DFT results

According to r²SCAN, interstitial H in non-crystalline Ga2O3 (32 potential electron traps sampled, Fermi level at the conduction band bottom) (remark: a learned potential made the glass) has a share of sites most stable in charge state +1 of 94 % and a share of sites most stable in charge state -1 of 6 %.
At the r²SCAN level, substitutional H on an O site (H_O) in low-density amorphous InGaZnO4 (4.75 g/cm³) (24 potential electron traps sampled, Fermi level at the conduction band bottom) (remark: a learned potential made the glass; not checked against measurements) shows a share of sites most stable in charge state +1 of 100 %.